Q: What does rev-vdW-DF2 give for the band of the skeletal bend at N bonded to two C, Hf and Si (one mode per cell) at the reacting site after the step Hf-O-H* + SiH(NMe2)3 → Hf-O-SiH(NMe2)2* + HNMe2 (earlier: HfCl4 binds at O-H and loses Cl as HCl, then H2O replaces the grafted group's Cl with OH, releasing HCl (three times)) on α-cristobalite SiO2(101) with 4.9 single silanols per nm² (1.6 nm² cell) (remark: not checked against measurements; the product may have lower forms)?
A: The IR band intensity per simulation cell (electric field along the surface normal) is 2.5 km/mol.